## gaseous CH2C≡CH, name: propargyl radical
binary-encounter-Bethe (BEB) theory on Hartree-Fock orbitals with an ωB97M-V threshold results
remark: not checked against measurements
electron energy at the peak of the ionization cross section: 72 eV